Calculations on Sr2HgIn3 intermetallic in P3m1 with r2SCAN yield a total magnetic moment per atom of 0.00 μB per atom.

Calculations on Ag2InBS4 in I-4 with r2SCAN yield a total magnetic moment per atom of 0.00 μB per atom.

With r2SCAN, we obtain for ZnIn4P4S in R3m a total magnetic moment per atom of 0.00 μB per atom.

With HSE06, we obtain for Gd7Ni8SbO16 in C2/m (remark: the magnetic order is undecided) a total magnetic moment per atom of 1.28 μB per atom.

Calculations on spinel Na2WO4 with r2SCAN+rVV10 yield a total magnetic moment per atom of 0.00 μB per atom.

With r2SCAN+rVV10, we obtain for LiMgGa2 intermetallic in F-43m a total magnetic moment per atom of 0.00 μB per atom.

With r2SCAN+U+rVV10, we obtain for ZnFeSi2O6 in C2/c a total magnetic moment per atom of 0.00 μB per atom.

Calculations on beta-Ga2O3 in C2/m with r2SCAN+rVV10 yield a total magnetic moment per atom of 0.00 μB per atom.

With r2SCAN+U, we obtain for KBrF4 in I4/mcm a total magnetic moment per atom of 0.00 μB per atom.

With r2SCAN, we obtain for Sc6CoRu5 intermetallic in Immm a total magnetic moment per atom of 0.00 μB per atom.

Calculations on ZnAl2Se4 (zinc aluminum selenide) in I-4 with HSE06 yield a total magnetic moment per atom of 0.00 μB per atom.

With HSE06, we obtain for Al2Mo3O12 (aluminum molybdenum oxide) in Pbcn a total magnetic moment per atom of 0.00 μB per atom.

With revTPSS, we obtain for Ta3GaC in Cmcm a total magnetic moment per atom of 0.00 μB per atom.

Calculations on Li2MgZnN2 (lithium magnesium zinc nitride) in P-4m2 with HSE06 yield a total magnetic moment per atom of 0.00 μB per atom.

With r2SCAN, we obtain for Fe3NiSi (iron nickel silicide) in C2/m a total magnetic moment per atom of 1.62 μB per atom.

Calculations on Y2PtGe in P21/m with r2SCAN yield a total magnetic moment per atom of 0.00 μB per atom.